First-principles data

With PBEsol, we obtain for cubic perovskite cesium magnesium fluoride a hole effective mass (harmonic mean over directions) of 1.247 mₑ.
Calculations on ordered AlAs₀.₅Sb₀.₅ (space group P3m1) with PBE+D3 (remark: without LO-TO splitting) yield a highest optical phonon frequency at Γ of 354 cm⁻¹.
With rev-vdW-DF2, we obtain for Z-phase NbCrN (biaxial ε_∥ = -0.5%, (001) plane) a calculated VBM–CBM gap of 0.00 eV.
With PET-OMAD-S (machine-learned potential), we obtain for ordered Sn₀.₂₅Si₀.₇₅O₂ (space group Cmmm) a cell volume per atom of 8.9 Å³ per atom.